DFT results

When AlInN$_2$ (R$\bar{3}$m) (+1.6% biaxial strain in the (11-20) plane) is calculated with r2SCAN, the energy relative to the unstrained cell is 7.656 meV/atom and the mean in-plane stress, positive in tension is 7.423 GPa. We ran r2SCAN on HfSr$_2$O$_4$ (Pbam) (-3% biaxial strain in the (001) plane) and found that its energy relative to the unstrained cell is 21.79 meV/atom and its mean in-plane stress, positive in tension is -8.074 GPa. When 4H-silicon carbide (+2.4% uniaxial strain along [11-20]) is calculated with LDA, the energy relative to the unstrained cell is 8.339 meV/atom and the uniaxial stress, positive in tension is 10.87 GPa. We ran vdW-DF3-opt2 on InAl5N4As2 (R3) (+2.4% biaxial strain in the (0001) plane) and found that its energy relative to the unstrained cell is 13.46 meV/atom and its mean in-plane stress, positive in tension is 5.473 GPa.